Calculated properties

Formula; Space group; Case; Method; Remark; Defect formation enthalpy ΔHf [eV]
tetragonal AgCu2Pd3; P4/mmm, #123; neutral H at an interstitial site, 24-atom cell, from the pure elements; r2SCAN; -; -0.11
Fe3Co4Pt; I4/mmm; neutral Co vacancy, 32-atom cell, from the pure elements; r2SCAN; -; 1.63
tetragonal ordered Zr0.5Ti0.5IrCoZn; P-4m2, #115; neutral Zn vacancy (site 2 of 2), 32-atom cell, from the pure elements; vdW-DF2; doubtful: it includes the strain energy of another functional's geometry; 0.85
rhombohedral HfMgO3; R-3, #148; neutral Hf on the Mg site, 40-atom cell, from the pure elements; PET-OMat-S (machine-learned potential); -; 1.52
orthorhombic Hf3NiPdSi3; Amm2, #38; neutral Hf vacancy (next to 6 Hf, 4 Ni and 5 Si), 48-atom cell, from the pure elements; HSE06; doubtful: it includes the strain energy of another functional's geometry; 4.02
Sr2PdIn2Sn4; I4/mmm; neutral In-on-Sn antisite, 36-atom cell, from the pure elements; BEEF-vdW; doubtful: it includes the strain energy of another functional's geometry; -0.07
monoclinic ordered Cd0.8Zn0.2S0.8Se0.2; Cm, #8; neutral Cd vacancy (site 3 of 4), 30-atom cell, from the pure elements; LDA; doubtful: it includes the strain energy of another functional's geometry; 4.02
Ca3AuIn3Ge2; P31m; neutral B interstitial, 27-atom cell, from the pure elements; SCAN+rVV10; doubtful: it includes the strain energy of another functional's geometry; 3.03
triclinic Ba5Bi2P; P-1, #2; neutral Bi on the P site, 32-atom cell, from the pure elements; PET-OMat-S (machine-learned potential); -; 0.72
tetragonal CuF6PdTl2; I4/mmm, #139; neutral F vacancy, 30-atom cell, from the pure elements; mBEEF; doubtful: it includes the strain energy of another functional's geometry; 2.62
HfSn3S5Se3; Pm; neutral Se vacancy (next to 1 Hf and 2 Sn), 36-atom cell, from the pure elements; optB88-vdW; doubtful: it includes the strain energy of another functional's geometry; 1.45
tetragonal Ru5V4Zr; P4/mmm, #123; neutral H at an interstitial site, 40-atom cell, from the pure elements; PET-MAD-S 1.6 (machine-learned potential); -; -0.27
monoclinic ordered Cd0.2Hg0.6Zn0.2Te; Cm, #8; neutral Hg vacancy (site 1 of 3), 30-atom cell, from the pure elements; mBEEF; doubtful: it includes the strain energy of another functional's geometry; 1.77
tetragonal Au2EuGe2; I4/mmm, #139; neutral Eu vacancy, 25-atom cell, from the pure elements; PBEsol; -; 3.85
RuPt4Cu2Al; P4/mmm; neutral Cu vacancy (next to 4 Al and 8 Pt), 32-atom cell, from the pure elements; r2SCAN; -; 0.80
tetragonal Br5Cs2ITh; I4mm, #107; neutral Br vacancy (3-fold site), 36-atom cell, from the pure elements; HSE06; -; 3.94
monoclinic ordered TiSnS2.5Se1.5; Cm, #8; neutral S vacancy (site 3 of 4), 24-atom cell, from the pure elements; r2SCAN+rVV10; doubtful: it includes the strain energy of another functional's geometry; 1.37
triclinic As4HfPd4TiZr; P1, #1; neutral Zr self-interstitial, 33-atom cell, from the pure elements; MACE-MPA-0+D3(BJ) (machine-learned potential); -; -2.59
tetragonal AsBiSc2Zr2; I4mm, #107; neutral Bi vacancy, 30-atom cell, from the pure elements; PET-MAD-S 1.6 (machine-learned potential); -; 3.34
Mg5PdZn2; Fmmm; neutral Pd vacancy, 32-atom cell, from the pure elements; PBEsol; -; 1.98
orthorhombic Ag2Ba5Sn; Fmmm, #69; neutral Ag vacancy (site 1 of 2), 32-atom cell, from the pure elements; WC; doubtful: it includes the strain energy of another functional's geometry; 1.39
monoclinic Al2CaMg2N4; Cm, #8; neutral Al vacancy (site 2 of 2), 27-atom cell, from the pure elements; LDA; doubtful: it includes the strain energy of another functional's geometry; 9.05
rhombohedral C7Hf6Nb; R-3m, #166; neutral C vacancy (site 3 of 4), 42-atom cell, from the pure elements; r2SCAN; -; 1.44
triclinic Al2I2La3; P-1, #2; neutral Al on the I site (next to 5 La), 28-atom cell, from the pure elements; r2SCAN; -; 4.04
monoclinic Cd2Mg3O7Zn2; Cm, #8; neutral Mg vacancy (site 1 of 3), 42-atom cell, from the pure elements; BEEF-vdW; doubtful: it includes the strain energy of another functional's geometry; 8.31
monoclinic ClCuH3O3Zn; P2_1/m, #11; neutral H vacancy (site 1 of 2), 36-atom cell, from the pure elements; SevenNet-l3i5 (machine-learned potential); -; 1.58
hexagonal In3La10Sb3; P-62m, #189; neutral In self-interstitial, 32-atom cell, from the pure elements; LDA; doubtful: it includes the strain energy of another functional's geometry; -1.45
tetragonal BiMg2Pd; P4/mmm, #123; neutral Pd vacancy, 32-atom cell, from the pure elements; MS1; doubtful: it includes the strain energy of another functional's geometry; 1.65
tetragonal Sr4Zn; I4/mmm, #139; neutral Zn self-interstitial, 25-atom cell, Zn-rich; r2SCAN+rVV10; -; 0.17
SrPt4ZnSb; P-1; neutral Pt vacancy (4-fold site), 42-atom cell, from the pure elements; PBEsol; -; 0.57
tetragonal AuV; P4/nmm, #129; neutral vanadium vacancy, 32-atom cell, V-rich; PBEsol; -; 1.50
tetragonal CoCuNi2; P4/mmm, #123; neutral Co on the Cu site, 32-atom cell, from the pure elements; PBEsol; -; 0.21